DFT results

SrCd$_2$YTe$_4$ (space group P2/m) by DFT-r2SCAN (remark: doubtful: the average over energy may be far from the value at the Fermi level itself, and can even change the other way) => near-Fermi-level density of states (DOS, window half-width ≈ 0.4 eV) 0.364 states/eV per atom
U$_2$Co$_3$Si (space group P6$_3$/mmc) by DFT-r2SCAN => near-Fermi-level density of states (DOS, window half-width ≈ 0.4 eV) 0.954 states/eV per atom, spin polarization around the Fermi energy 23.24 %, highest spin moment of any atom 0.923 μB
ordered Sn$_{0.5}$Ge$_{0.1875}$Si$_{0.3125}$ (space group Pm) by DFT-PBEsol => near-Fermi-level density of states (DOS, window half-width ≈ 0.4 eV) 0.128 states/eV per atom
ZrP12 (space group Fm-3m) by DFT-r2SCAN => near-Fermi-level density of states (DOS, window half-width ≈ 0.4 eV) 0.799 states/eV per atom